Relaxed structures from a DFT study of Cu at the coincidence interface of W(001) with TiN(001)

They can include metastable forms and reference structures, such as a clean host or a free molecule. Learned potentials proposed many of the starting structures, and made any amorphous part.

A slab (N36Ti36W71), relaxed in r2SCAN with the first 26 atoms held:
143
Lattice="6.3378 6.3378 0 -6.3378 6.3378 0 0 0 34.14" pbc="T T F"
N 4.22 8.4 12.74
Ti -2.116 4.141 12.835
Ti 2.026 4.206 12.84
N -2.119 6.201 12.781
Ti 0.068 2.067 12.921
N -0.037 4.132 12.942
Ti -4.272 6.193 12.874
Ti 0.036 6.19 12.873
Ti 2.041 8.398 12.907
Ti 0.068 10.536 12.866
Ti 4.22 6.175 13.001
N 2.133 6.314 12.973
N 6.306 6.317 12.971
N -4.193 8.297 13.003
N -0.04 8.288 12.989
Ti -2.117 8.389 13.007
N 2.137 10.468 12.963
N -2.12 10.441 13.229
W -0.519 0.673 15.1
W -3.765 3.986 15.102
W -0.496 3.985 15.098
W 2.596 7.008 15.104
W -3.68 7.329 15.145
W -0.574 7.338 15.132
W 2.849 3.907 15.223
W -0.785 10.265 15.238
N -0.007 2.019 6.5
N -2.119 4.13 6.495
N 2.115 4.128 6.529
N -4.228 6.247 6.506
N -0.009 6.248 6.505
N 4.22 6.244 6.501
N -2.118 8.356 6.508
N 2.108 8.356 6.502
N -0.013 10.467 6.53
Ti 4.219 8.357 6.645
Ti -0.006 4.129 6.668
Ti -2.119 6.245 6.653
Ti 2.112 6.244 6.678
Ti -4.227 8.355 6.68
Ti -0.009 8.356 6.681
Ti -2.118 10.469 6.691
Ti 2.108 10.469 6.669
Ti -0.009 12.582 6.679
N -2.118 6.246 8.645
N 4.22 8.355 8.639
Ti 0.002 2.017 8.665
Ti -2.119 4.134 8.657
N -0.006 4.129 8.655
Ti 2.105 4.136 8.713
Ti -4.238 6.241 8.677
Ti 0.003 6.241 8.675
N 2.112 6.247 8.68
Ti 4.22 6.242 8.66
N -4.227 8.359 8.685
Ti -2.118 8.358 8.668
N -0.009 8.359 8.685
Ti 2.1 8.356 8.668
N -2.118 10.47 8.699
Ti -0.002 10.473 8.714
N 2.107 10.468 8.659
N -0.01 12.584 8.683
Ti -0.018 4.121 10.746
N 0.006 2.023 10.804
N -2.119 4.132 10.767
N 2.114 4.132 10.808
N -4.233 6.245 10.793
N -0.003 6.245 10.791
N 4.22 6.23 10.835
Ti -2.118 6.288 10.802
Ti 2.136 6.277 10.796
Ti -4.198 8.348 10.819
Ti -0.041 8.347 10.816
Ti 4.224 8.325 10.817
N -2.118 8.373 10.847
N 2.097 8.361 10.803
Ti -2.116 10.46 10.844
N -0.012 10.47 10.82
Ti 2.116 10.46 10.755
Ti -0.034 12.614 10.8
W -2.131 2.386 16.596
W 1.018 2.396 16.637
W -5.288 5.554 16.626
W -2.13 5.564 16.601
W 1.024 5.553 16.619
W 1.055 8.735 16.638
W 4.202 5.591 16.712
W -2.131 8.706 16.777
W -3.707 3.977 18.245
W -0.558 3.977 18.248
W -0.544 0.817 18.255
W 2.606 3.981 18.281
W -3.725 7.129 18.267
W -0.538 7.131 18.265
W 2.617 7.156 18.262
W -0.534 10.32 18.284
W -2.134 2.396 19.818
W 1.031 2.393 19.833
W -5.299 5.561 19.835
W -2.131 5.557 19.819
W 1.035 5.563 19.828
W 4.207 5.569 19.849
W 1.043 8.731 19.833
W -2.131 8.729 19.863
W -0.546 0.811 21.41
W -3.716 3.979 21.409
W -0.549 3.977 21.422
W 2.622 3.98 21.424
W -3.719 7.144 21.421
W -0.544 7.146 21.419
W 2.622 7.149 21.427
W -0.548 10.316 21.424
W -2.126 2.399 23.006
W 1.033 2.399 23.002
W -5.299 5.565 23.005
W -2.127 5.559 22.996
W 1.036 5.561 22.991
W 4.205 5.567 23.009
W -2.133 8.73 23.011
W 1.041 8.731 23.002
W -0.536 0.834 24.557
W -3.695 3.99 24.555
W -0.553 3.972 24.614
W 2.611 3.984 24.575
W -3.734 7.129 24.576
W -0.543 7.136 24.575
W 2.625 7.15 24.599
W -0.548 10.316 24.572
W -2.123 2.405 26.218
W 1.035 2.378 26.204
W 1.019 5.543 26.15
W -5.304 5.565 26.21
W -2.148 5.557 26.192
W 4.248 5.599 26.175
W -2.163 8.703 26.153
W 1.071 8.771 26.165
W -0.522 0.833 27.574
W -3.711 4.015 27.572
W 2.81 4.145 27.632
W 2.428 6.96 27.646
W -3.73 7.101 27.586
W -0.39 7.341 27.631
W -0.738 10.1 27.642
